Calculated properties

* a-InGaZnO4 model prepared by cooling at 270 K/ps, Ga atom (bonded to 5 O; 3.61 Å from the defect) at interstitial H (charge +1; as a hydroxyl; nearest metals Ga at 2.5 Å, In at 2.7 Å, Zn at 3.0 Å, In at 3.2 Å and Ga at 3.6 Å): r2SCAN meta-GGA (remark: not checked against measurements; a learned potential made the glass; without the cell's charged background, about 0.2 eV higher per unit of positive charge; with the core hole its sign may differ) Ga 1s XPS binding energy shift (initial-state approximation) referenced to the mean of all Ga sites in the defect-free film -0.13 eV, initial-state Ga 1s core-level shift (CLS) from the same atom's binding energy in the pristine structure -0.13 eV